amorphous HfO2 with 6.7 OH per nm², H2 adsorbed on a full inhibitor layer of ethanol (bound by EtOH + OH* → C2H5O* + H2O; 5.9 per nm²), 1.19 nm² cell; r²SCAN+rVV10 (remark: one patch of a glass that a learned potential made; the reference surface relaxed to a lower form); shortest distance from the molecule's H to the surface's Hf 2.80 Å; net Bader charge on the adsorbed molecule 0.00 e